formula, space group, theory, net magnetic moment μ [μ_B/atom]
rhombohedral Ca3SeO6, R-3, r2SCAN meta-GGA, 0.00